Within r2SCAN meta-GGA, AgScSnS4 (Imma, #74) (for T = 600 K) is found to have a median MFP of heat-carrying phonons of 23 nm, a median phonon group velocity (heat-carrying modes) of 2.1 km s⁻¹ and a median τph (heat carriers) of 7.4 ps.

WRu7 (P-6m2, #187) (for T = 300 K) was studied in r2SCAN meta-GGA, where its size of cubic forces relative to harmonic forces in per cent for classical thermal motion equals 12, its four-phonon percentage of the total scattering rate of heat-carrying phonons equals 11 and its tunnelling contribution as a percentage of thermal conductivity equals 1.

Cs4KLiGa2F12 (R-3m, #166) was studied in r2SCAN meta-GGA, where its largest phonon frequency in the Brillouin zone equals 567 cm-1, its zone-center wavenumber νLO of the highest longitudinal mode equals 567 cm-1, its mean vibrational frequency equals 223 cm-1, its Debye characteristic temperature from the first moment of the phonon spectrum equals 428 K, its largest frequency gap in the phonon band structure equals 46 cm-1 and its phonon zero-point energy EZP equals 41.5 meV atom⁻¹.

Within r²SCAN+rVV10 and r²SCAN, AgCd2InS4 (Cm, #8) is found to have a largest longitudinal piezoelectric stress constant of 0.51 C/m2, a longitudinal d_max of 12.4 pC/N, a largest piezoelectric shear constant d of 20.6 pC/N, a magnitude of dh of 1.3 pC/N, a max. longitudinal piezo voltage constant g of 123 mV m/N and a max. coupling kt² of 3.1 %.

rhombohedral AgBiSe2 was studied in r²SCAN with spin–orbit coupling (remark: The undoped crystal's own electrons and holes change the coefficient by 10 μV/K or more up to 10¹⁸ per cm³ at 300 K, up to 10¹⁹ at 600 K and up to 10²⁰ at 900 K, and the second set's often at heavier doping and lower temperature too. Those values hang on the gap, and on giving electrons and holes the same relaxation time. r2SCAN usually makes a gap too narrow. HSE06 gives these bands a gap of 0.38 eV), where its 300 K intrinsic carrier concentration equals 1.8e+17 per cm³, its 600 K intrinsic carrier concentration equals 6.4e+18 per cm³ and its 900 K intrinsic carrier concentration equals 3.1e+19 per cm³.

Within r2SCAN meta-GGA, weberite-type Ag2Te2O7 is found to have a ΔHf of -0.77 eV/atom.

AgB4O6F (C2, #5) was studied in r2SCAN meta-GGA, where its RI for light linearly polarised in the direction θ = 4° (from z), φ = 180° (from x) equals 1.475, its RI for light linearly polarised in the direction θ = 86° (from z), φ = 0° (from x) equals 1.635 and its refractive index for polarisation parallel to the b-axis equals 1.636.

Rb2TlBi (P2_1/m, #11) (for T = 300 K) was studied in r²SCAN+rVV10, where its v_median of heat carriers along the axis of largest κ equals 0.98 km s⁻¹ and its median heat-carrier lifetime in the most thermally conductive direction equals 9.0 ps.

Within r2SCAN meta-GGA, Nd2MoO4(SeO3)2 (P-1, #2) is found to have a √⟨u_a²⟩ of Nd at 298 K of 0.076 angstrom, a √⟨u_b²⟩ of Nd at 298 K of 0.072 angstrom, a u_rms of Nd along c at 298 K of 0.076 angstrom, a √⟨u_a²⟩ of Mo at 298 K of 0.077 angstrom, a √⟨u_b²⟩ of Mo at 298 K of 0.075 angstrom and a u_rms of Mo along c at 298 K of 0.091 angstrom.

Na4IrO4 (I4/m) (at 300 K) was studied in r2SCAN meta-GGA, where its median MFP of heat-carrying phonons equals 18 nm, its median phonon group velocity (heat-carrying modes) equals 2.3 km s⁻¹ and its median τph (heat carriers) equals 7.6 ps.

CaMnO2 (Pmmn, #59) was studied in r²SCAN+U, where its one-dimensional r.m.s. amplitude of vibration of calcium atoms at 298 K equals 0.070 angstrom, its one-dimensional r.m.s. amplitude of vibration of manganese atoms at 298 K equals 0.083 angstrom and its one-dimensional r.m.s. amplitude of vibration of oxygen atoms at 298 K equals 0.081 angstrom.

Within r²SCAN+rVV10 and r²SCAN, Cu2MgSiTe3S (Cm, #8) (remark: signs depend on the cell's orientation) is found to have a piezoelectric coefficient e31 of -0.05 C/m2, a piezoelectric coefficient e32 of 0.09 C/m2, a piezoelectric coefficient e33 of 0.12 C/m2 and a piezoelectric coefficient e35 of 0.03 C/m2.